compound	case	theory	remark	result
a-InGaZnO4 at a low density of 4.75 g/cm³	O atom (neighbours Ga at 1.85 Å (which has 4 O), Ga at 1.86 Å (4 O), Ga at 1.97 Å (4 O)), quenched, defect-free, sample ID 8, 1 eV broadening applied, energy calibrant: measured ZnO peak	LAK with a full core hole on r²SCAN geometries	not checked against measurements; a learned potential made the glass	O K-edge absorption cross section at the 1st of 2 peaks 1.37 Mb; oxygen K-edge photoabsorption cross section at peak 2 of 2 0.77 Mb
amorphous In-Ga-O with In:Ga = 1:2	O atom (neighbours Ga at 1.80 Å (which has 4 O), Ga at 1.85 Å (4 O), In at 2.39 Å (6 O)), quenched, defect-free, sample ID 6, 1 eV broadening applied, energy calibrant: measured ZnO peak	LAK with a full core hole on r²SCAN geometries	not checked against measurements; a learned potential made the glass	O K-edge absorption cross section at the 1st of 3 peaks 1.41 Mb; oxygen K-edge photoabsorption cross section at peak 2 of 3 0.58 Mb; O K-edge XANES peak cross-section (peak 3 of 3) 0.34 Mb